HgGaBr4 (space group P-1), +1.5% biaxial strain in the (001) plane by GW (G0W0@PBE) → calculated band gap Eg 4.20 eV
Cu1 Fe1 Pb1 (space group P4/nmm) by DFT-PBEsol (remark: without LO-TO splitting) → highest Γ-point phonon frequency 225 cm^-1